First-principles data

Calculations on the gas-phase dissociative ionization e⁻ + Ta(NtBu)H3 → Ta(NtBu)H2 + H⁺ + 2 e⁻ with CCSD(T)//ωB97X-D3(BJ) (remark: not checked against measurements) yield a thermochemical reaction threshold ΔE(0 K) of 17.03 eV.

With ωB97M-V//ωB97X-D3(BJ), we obtain for the gas-phase dissociative electron attachment e⁻ + Hf(OMe)4(PH3) → Hf(OMe)3(PH3)⁻ (as loosely held pieces) + OCH3 (remark: not checked against measurements) a thermochemical reaction threshold ΔE(0 K) of 4.69 eV.

With B2GP-PLYP-D3(BJ)//ωB97X-D3(BJ), we obtain for the gas-phase ion-pair formation e⁻ + MoMeCl5 → MoCl5⁻ + CH3⁺ + e⁻ (remark: not checked against measurements) a thermochemical reaction threshold ΔE(0 K) of 6.40 eV.

Calculations on the gas-phase DI process e⁻ + GaCl(NH3) → 2e⁻ + GaCl⁺ + NH3 with B2GP-PLYP-D3(BJ)//ωB97X-D3(BJ) (remark: not checked against measurements) yield a thermochemical reaction threshold ΔE(0 K) of 10.23 eV.

Calculations on the gas-phase ion-pair process e⁻ + GeH(CF3) → GeH⁺ + CF3⁻ + e⁻ with ωB97M-V//ωB97X-D3(BJ) (remark: not checked against measurements) yield a thermochemical reaction threshold ΔE(0 K) of 8.58 eV.

Calculations on the gas-phase dissociative ionization e⁻ + Ir(acac)(C4H6) → Ir(acac) + 1,3-C4H6⁺ + 2 e⁻ (acac: acetylacetonato, ligand: butadiene) with r2SCAN-D4//ωB97X-D3(BJ) (remark: not checked against measurements) yield a thermochemical reaction threshold ΔE(0 K) of 12.86 eV.

With r2SCAN-D4//ωB97X-D3(BJ), we obtain for the gas-phase dissociative ionization e⁻ + GaH3(PH3) → GaH3⁺ (as loosely held pieces) + PH3 + 2 e⁻ (remark: not checked against measurements) a thermochemical reaction threshold ΔE(0 K) of 10.72 eV.

With ωB97M-V//ωB97X-D3(BJ), we obtain for the gas-phase dissociative ionization e⁻ + WCl5(PMe3) → WCl5 + PMe3⁺ + 2 e⁻ (remark: not checked against measurements) a thermochemical reaction threshold ΔE(0 K) of 9.32 eV.